Calculated properties

According to r2SCAN, Ca3W2As6 in I4/mmm, No. 139 has a formation energy of -0.52 eV/atom.
According to HSE03, HgTlAs3O6 in R3, No. 146 (remark: without LO-TO splitting) has a highest zone-center phonon frequency of 840 cm-1.
At the PBEsol level, Zr2SiN in R-3m, No. 166 (remark: without LO-TO splitting) shows a highest zone-center phonon frequency of 535 cm-1.
According to r2SCAN, Ba5SeS3Te in Cm has a mean distance from the Ba site to its 6 nearest neighbours of 3.306 Å.
According to PBEsol, Rb2Au6Se3S in Cm, No. 8 has a density of 8.081 g/cm³, a mean distance to the nearest neighbour of 2.595 Å, a lattice constant a of 14.89 Å, a lattice constant b of 6.008 Å, a lattice constant c of 10.39 Å and a β of the conventional cell of 134.2 °.
At the HSE06+D3(BJ) level, ZrVBr6 in P-31m, No. 162 (at p = 1.5 GPa) shows a calculated band gap of 2.28 eV.
According to r2SCAN, Sn3Si2Ge in Imm2, No. 44 (remark: without LO-TO splitting) has a highest zone-center phonon frequency of 383 cm-1.
According to r2SCAN, HgTlGaSnBr4 in Cm, No. 8 has a calculated band gap of 1.72 eV.
According to PET-OMat-S (machine-learned potential), W2Co3Al in Cmmm, No. 65 (biaxially strained by -2.4% in the (001) plane) has an energy relative to the unstrained cell of 16.38 meV/atom and a mean in-plane stress, positive in tension of -8.393 GPa.
According to MS1, GaAl2BN4 in I-4 has a mean electron effective mass of 0.45 m_e.
At the vdW-DF-cx level, Sr2Hf3S8 in C2/m, No. 12 shows a calculated band gap of 1.71 eV.
According to HSE06+D3, ordered BCl0.5Br2.5 in Pm, No. 6 (at p = 8 GPa) has a lowest optical phonon at the zone centre (negative if imaginary) of 61.78 cm⁻¹.